First-principles data

r²SCAN+rVV10 run on (1 0 1) Al1 Cr1 Cu1 surface (P4/nmm), film thickness 8.3 Å finished: work function = 4.10 eV
r2SCAN meta-GGA run on MgAs2 (Pna21) finished: bulk modulus = 48 GPa
GGA-PBEsol run on (0 1 0) F7 Sr1 Ta1 surface (P21/m), film thickness 3.6 Å finished: surface energy = 0.30 J/m²
PET-OMat-S (machine-learned potential) run on Hf5 Ru6 Zr1 (Cmmm) (remark: without LO-TO splitting) finished: highest zone-center phonon frequency = 226 cm⁻¹
HSE06 hybrid DFT run on enargite (Cu3AsS4), In_Cu (site 2 of 2), 1 of 12 replaced finished: density of states within about 0.4 eV of the Fermi level = 0.250 states/eV per atom
GGA-PBEsol run on Ga2 Ir2 La1 (P4/nmm), neutral Ir_La, pure-element reservoirs, 30-atom supercell finished: formation energy = 5.32 eV
HSE12 run on (1 0 0) In1 La2 Rh2 surface (P4/mbm), film thickness 11.4 Å finished: theoretical band gap = 0.00 eV
HSE06 hybrid DFT run on Ag4Al3 (Cm) finished: volume = 17.0 Å³ per atom
optB88-vdW run on Zr2Nb2C3 (R-3m) finished: density of states within about 0.4 eV of the Fermi level = 0.533 states/eV per atom
HSE06 hybrid DFT run on Y3Au2Ag3 (P-62m) finished: theoretical band gap = 0.00 eV
SOGGA run on Ag4 Au7 Pd1 (P-1), neutral V_Ag (next to 3 Ag and 9 Au), 24-atom simulation cell finished: density of states within about 0.4 eV of the Fermi level = 0.306 states/eV per atom
GGA-PBEsol run on (1 1 0) Cr3 V1 W2 surface (P4/mmm), film thickness 8.4 Å finished: work function = 4.88 eV